Simulation summary

Task: estimate the DFT (PBEsol) result for ScGaP2O8 (space group P-4, tetragonal) (ε_biax = +2% in the (001) plane, all other strains zero).
Answer: E_strain 1.321 meV/atom and mean in-plane stress σ_∥ (positive = tensile) 0.633 GPa

Q: What does PET-MAD-S 1.6 (machine-learned potential) give for silver zinc tin sulfide (space group I-42m, tetragonal) (ε_biax = +1.5% in the (110) plane, all other strains zero)?
A: The E_strain is 4.270 meV/atom and the mean in-plane stress σ_∥ (positive = tensile) is 1.928 GPa.

Task: estimate the DFT (PBEsol) result for berthierite (FeSb2S4) (space group Pnma) (-2.4% uniaxial strain along [100]) (remark: doubtful).
Answer: E_strain 2.515 meV/atom and uniaxial stress (tension positive) -1.821 GPa

Task: estimate the r²SCAN+D3(BJ) result for HfSSe (space group R3m) (+1.2% uniaxial strain along [1-100]).
Answer: E_strain 1.299 meV/atom and uniaxial stress (tension positive) 1.557 GPa

Task: estimate the PW91 result for MgCdSTe (space group P3m1) (+1% biaxial strain in the (0001) plane).
Answer: E_strain 1.223 meV/atom and mean in-plane stress σ_∥ (positive = tensile) 0.685 GPa

Q: What does DFT (PBEsol) give for HfZr (space group P-6m2) (-1.5% biaxial strain in the (0001) plane) (remark: doubtful)?
A: The E_strain is 5.428 meV/atom.

Task: estimate the PET-MAD-S 1.6 (machine-learned potential) result for the magnesium cadmium oxide MgCd4O5 (space group P63mc, hexagonal) ([11-20], [0001] shear strain component = +3.6%).
Answer: E_strain 1.048 meV/atom and shearing stress (τ) 0.614 GPa

Task: estimate the SevenNet-l3i5 (machine-learned potential) result for the scandium lead tantalum oxide ScPb2TaO6 (space group Amm2, orthorhombic) (+1.2% equibiaxial strain in (010)).
Answer: E_strain 2.518 meV/atom and mean in-plane stress σ_∥ (positive = tensile) 2.315 GPa